First-principles data

| Formula | Space group | Functional | Remark | Ratio of bulk modulus to shear modulus | Longitudinal acoustic velocity [km s⁻¹] | Shear sound velocity [km s⁻¹] | Average speed of sound [km s⁻¹] | Debye characteristic temperature [K] | Minimum lattice thermal conductivity κ_min [W/m·K] |
|---|---|---|---|---|---|---|---|---|---|
| calcium magnesium vanadium oxide CaMg₁₄VO₁₆ | P4/mmm | r2SCAN+U | - | 1.29 | 9.46 | 5.84 | 6.44 | 899 | 2.6 |
| Y-Sc-Mg-Zn compound YScMgZn | P4mm | r2SCAN | metallic, and in good metals electrons carry most of the heat | 1.76 | 4.96 | 2.82 | 3.14 | 329 | 0.73 |
| KCr3O8 | C2/m | r2SCAN+U | - | 1.59 | 4.58 | 2.68 | 2.97 | 360 | 0.92 |
| Co-Al compound CoAl₂ | Fd3̄m | r2SCAN | metallic, and in good metals electrons carry most of the heat | 1.73 | 7.29 | 4.17 | 4.63 | 585 | 1.6 |